First-principles data

According to r²SCAN, Zn(OH)2·H2O in P1, no. 1 has a B0 of 31 GPa.
At the r2SCAN+rVV10 level, orthorhombic indium monosulfide shows a B0 of 35 GPa.